We ran r2SCAN+rVV10 on single Re atom on free-standing graphene with a six-atom vacancy (one ring removed) whose 6 edge atoms are substituted by O (activated state for permeation through the membrane) (remark: the spin state depends on the k-mesh) and found that its Hirshfeld-partitioned spin magnetization on Re is 4.99 μ_B and its total spin magnetic moment is 5.27 μ_B.